DFT results

Zr4Ru7Si6 (Im-3m), Ta substituting for Zr, 1 in 8; HSE (remark: doubtful: it includes the strain energy of another functional's geometry); substitution energy: 1.35 eV
cristobalite-type GeO$_{2}$ (#92), silver dopant on a germanium site, site fraction 1/8; OFR2 (remark: doubtful: it includes the strain energy of another functional's geometry); substitution energy: 7.19 eV